Calculated properties

Crystal; Space group; Functional; Average of the 7 shortest interatomic distances from the Zn site [Å]
Ba2CaZnC4O12; Pm; DFT (r2SCAN); 2.247